Simulation summary

diamond-cubic Ge, sulfur at a substitutional site next to phosphorus at a substitutional site (SGe–PGe), ground-state structure at each charge state q by HSE06 → change in formation energy at a hydrostatic volume change of -1.5% (charge +1, Fermi level at the valence band top) 1 meV, change in formation energy at a hydrostatic volume change of +1.5% (charge +1, Fermi level at the valence band top) -3 meV, change in formation energy at -2% biaxial strain in the (001) plane in the most favourable orientation (charge +1, Fermi level at the valence band top) 72 meV, change in formation energy at +2% biaxial strain in the (001) plane in the most favourable orientation (charge +1, Fermi level at the valence band top) 147 meV, change in formation energy at -1% strain under uniaxial stress along [110] in the most favourable orientation (charge +1, Fermi level at the valence band top) 5 meV, change in formation energy at +1% strain under uniaxial stress along [110] in the most favourable orientation (charge +1, Fermi level at the valence band top) -24 meV